| Compound | Symmetry | Functional | Result |
|---|---|---|---|
| ZrAu4Ga2 intermetallic | R-3m | r2SCAN meta-GGA | CIE 1976 lightness 78; CIELAB a* 2; CIE b* 0.00; chroma in the CIE L*a*b* colour space 2 |
| Dy5Ge3C | P63/mcm | r2SCAN meta-GGA | minimum Dy–C interatomic distance 2.47 Å; minimum Dy–Ge interatomic distance 3.01 Å |
| magnesium palladium silicide (Mg5Pd6Si) | Cmmm | r2SCAN meta-GGA | partial DOS of Pd 4d states at E_F per eV and Pd atom 0.23; partial DOS of Si 3p states at E_F per eV and Si atom 0.61 |
| Mg2Pt3Al intermetallic | P-3m1 | r2SCAN meta-GGA | average QTAIM charge of Mg 1.64 e; average QTAIM charge of Pt -1.78 e; average QTAIM charge of Al 2.08 e |
| C9H6IN | P21/c | r2SCAN+rVV10 | formation energy from the elements 0.06 eV/atom |
| Y6GeP2Se3 | C2/m | r2SCAN meta-GGA | Y 4d orbital occupancy per atom 2.0; Ge 4s orbital occupancy per atom 1.3; barycentre of the filled part of the Ge 4s band referenced to the Fermi energy -8.44 eV; Ge 4p orbital occupancy per atom 3.3; barycentre of the filled part of the Ge 4p band referenced to the Fermi energy -1.91 eV; P 3p orbital occupancy per atom 4.0 |
| InS (indium monosulfide) | Pnnm | r2SCAN meta-GGA | pressure coefficient of the band gap dE_g/dP -287 meV/GPa; calculated hydrostatic deformation potential of the gap (dE_g/dlnV) 5.69 eV; calculated derivative of the smallest direct gap with respect to ln V 0.88 eV; B 19.8 GPa |
| La3CoNi intermetallic | C2/m | r2SCAN meta-GGA | plasma frequency ω_p 2.61 eV; root-mean-square Fermi velocity 2.83 ×10⁵ m/s; ρ_0 × λ 22.0 ×10⁻¹⁶ Ω m²; minimum plasma frequency 2.18 eV; maximum plasma frequency 3.10 eV; ρλ product along the best axis 16.5 ×10⁻¹⁶ Ω m² |
| lanthanum tin nitride (La2SnN) | Cccm | r2SCAN+rVV10 | ⟨V_Bader⟩(La) 26.6 Å3; ⟨V_Bader⟩(Sn) 44.0 Å3; ⟨V_Bader⟩(N) 17.1 Å3 |
| YHTe | P-6m2 | r2SCAN shifted to the HSE06 gap | index of refraction at 589 nm for light polarized perpendicular to the c-axis 3.35; c-axis refractive index at 589 nm 3.49 |
| potassium copper silver antimonide (K4CuAgSb2) | C2/m | r2SCAN+rVV10 | electron density-of-states effective mass 0.51 m₀; effective conduction band density of states (300 K) 9.2e+18 per cm³; E_CB2 − E_CB1 0.27 eV; m_h* 2.0 m₀; density of states effective mass of holes 1.9 m₀; effective density of states in the valence band at 300 K 6.3e+19 per cm³ |
| sodium thallium calcium fluoride (NaTlCa2F8) | Pmmm | r2SCAN meta-GGA | mean atomic volume 13.4 Å³/atom |
| La3As2O7Cl | P42/mnm | r2SCAN meta-GGA | average QTAIM charge of La 2.21 e; average QTAIM charge of As 1.72 e; average QTAIM charge of O -1.33 e; average QTAIM charge of Cl -0.79 e |
| C24H22O12P4Rb2 | P-1 | r2SCAN+rVV10 | electron density-of-states effective mass 7.8 m₀; effective conduction band density of states (300 K) 5.5e+20 per cm³; E_CB2 − E_CB1 0.09 eV; m_h* 14 m₀; density of states effective mass of holes 8.7 m₀; effective density of states in the valence band at 300 K 6.5e+20 per cm³ |
| Ti3Rh4Au | P4/mmm | r2SCAN meta-GGA | mean interband ε″ (800–2500 nm) 37 |
| Ti2Ni intermetallic | Fd-3m | r2SCAN meta-GGA | ⟨V_Bader⟩(Ti) 12.4 Å3; ⟨V_Bader⟩(Ni) 19.4 Å3 |
| TaNb6Pt intermetallic | Amm2 | r2SCAN meta-GGA | ħω_p (intraband, unscreened) 5.00 eV; minimum Drude plasma frequency over polarization directions 4.45 eV; first (lowest) plasmon energy 13.19 eV; quasi-static Q_LSPR (−ε_1/ε_2) at 633 nm 0.47; α_s (opaque sample) 30 %; daylight transmission at 10 nm thickness 17 % |
| Ti2RhAl intermetallic | I4/mmm | r2SCAN meta-GGA | mean interband ε″ (800–2500 nm) 48 |
| SrPt2Zn5 intermetallic | Immm | r2SCAN meta-GGA | absorptive part of the interband relative permittivity at 3 eV 6.5; absorptive part of the interband relative permittivity at 5 eV 4.5 |
| Ba3BeON2 | P4/mmm | r2SCAN shifted to the HSE06 gap | index of refraction at 589 nm for light polarized perpendicular to the c-axis 2.27; c-axis refractive index at 589 nm 2.45 |
| C13H16O | Cc | r2SCAN+rVV10 | effective hole mass along a direction tilted 2° from the c axis 2.3 m₀; effective mass of holes in the b direction 21 m₀; m_h* (2° from a*) 26 m₀ |
| Ti3NiIr2Al3 | P-62m | r2SCAN meta-GGA | partial DOS of Ti 3d states at E_F per eV and Ti atom 0.27; partial DOS of Ni 3d states at E_F per eV and Ni atom 0.22; partial DOS of Ir 5d states at E_F per eV and Ir atom 0.067; partial DOS of Al 3p states at E_F per eV and Al atom 0.11 |
| SrTcPH | P4/nmm | r2SCAN meta-GGA | spectral reflectance R(λ) at 450 nm 36 %; spectral reflectance R(λ) at 550 nm 39 %; spectral reflectance R(λ) at 633 nm 31 %; spectral reflectance R(λ) at 650 nm 29 % |
| barium cobalt aluminum fluoride (Ba2Co2AlF11) | P32 | r2SCAN+U shifted to the HSE06 gap | refractive index n (λ → ∞) 1.52; optical permittivity ε_opt 2.30; real part of the complex refractive index at 589 nm 1.53; birefringence in the long-wavelength limit 0.004; double refraction for 589 nm light 0.004; V-number 86 |